Task: estimate the DFT (LDA) result for the (100) facet of CsCaMnCl6 (space group C2) (6.9 Å film).
Answer: net magnetic moment μ 0.44 μB/atom

Task: estimate the r2SCAN+rVV10 result for the (110) surface of FeNi2 (space group I4/mmm) (8.7 Å film).
Answer: net magnetic moment μ 1.45 μB/atom

Task: estimate the HSE12 result for a two-dimensional (2D) nanosheet of MnGeTe3 (space group R-3) (2 layers).
Answer: net magnetic moment μ 0.80 μB/atom

Q: What does DFT-PBEsol give for the (100) facet of RhNi3 (space group I4/mmm) (7.1 Å film)?
A: The net magnetic moment μ is 0.75 μB/atom.

Q: What does HISS give for the (100) facet of Co3Ag2Cu2 (space group I4mm) (4.0 Å film)?
A: The net magnetic moment μ is 0.86 μB/atom.

Q: What does BEEF-vdW give for the (001) facet of MnSbTe (space group P21/c) (5.9 Å film)?
A: The net magnetic moment μ is 0.84 μB/atom.

Task: estimate the HISS result for the (010) facet of BaCuCrTe3 (space group P21/m) (6.3 Å film).
Answer: net magnetic moment μ 0.50 μB/atom

Task: estimate the DFT-HSE06 result for CeAgPb (space group P63mc).
Answer: net magnetic moment μ 0.34 μB/atom

Task: estimate the DFT-PBEsol result for the (11-20) facet of chromium gallium carbide (space group R-3m) (4.3 Å film).
Answer: net magnetic moment μ 0.50 μB/atom

Q: What does r2SCAN+rVV10 give for the (110) facet of Sc5CoAg4 (space group P4/mmm) (9.2 Å film)?
A: The net magnetic moment μ is 0.02 μB/atom.

Task: estimate the DFT (LDA) result for the (110) facet of uranium antimonide (space group Pm-3m) (15.6 Å film).
Answer: net magnetic moment μ 1.33 μB/atom

Q: What does DFT-r2SCAN give for the (001) facet of potassium manganese chloride (space group P21/m) (8.0 Å film) (remark: not the ground state)?
A: The net magnetic moment μ is 1.00 μB/atom.

Q: What does SOGGA give for the (110) facet of La3FeC3 (space group Cmcm) (13.4 Å film)?
A: The net magnetic moment μ is 0.09 μB/atom.

Q: What does DFT-PBEsol give for FeCuO (space group P4/nmm) (remark: not the ground state)?
A: The net magnetic moment μ is 1.03 μB/atom.

Task: estimate the DFT-HSE06 result for the (001) surface of GdP5 (space group P21/m) (5.2 Å film) (remark: doubtful: the k-mesh, or the interpolation on it, may be too coarse).
Answer: net magnetic moment μ 1.17 μB/atom

Task: estimate the DFT (LDA) result for Ru2CoNi (space group Pmmm).
Answer: net magnetic moment μ 0.26 μB/atom

Task: estimate the DFT-PBEsol result for the (110) facet of Ba2LaRhO6 (space group Fm-3m) (6.0 Å film).
Answer: net magnetic moment μ 0.20 μB/atom

Task: estimate the DFT-PBEsol result for the (100) surface of Ti2VO6 (space group Pnnm) (7.0 Å film).
Answer: net magnetic moment μ 0.11 μB/atom

Q: What does r2SCAN+SOC give for the (100) facet of SrV3O8 (space group C2/m) (4.3 Å film)?
A: The net magnetic moment μ is 0.08 μB/atom.

Q: What does AM05 give for YURh4B4C2 (space group Cmmm)?
A: The net magnetic moment μ is 0.12 μB/atom.

Q: What does MVS give for CuTaVO6 (space group P1) (remark: not the ground state)?
A: The net magnetic moment μ is 0.11 μB/atom.

Q: What does DFT-HSE06 give for the (100) surface of ZrTiSn (space group I4/mmm) (5.9 Å film) (remark: doubtful)?
A: The net magnetic moment μ is 0.58 μB/atom.

Task: estimate the MS0 result for Rh3Co2Ru2Ti (space group Pmm2).
Answer: net magnetic moment μ 0.47 μB/atom

Task: estimate the HISS result for the (100) facet of EuHfS3 (space group Pnma) (14.1 Å film).
Answer: net magnetic moment μ 1.40 μB/atom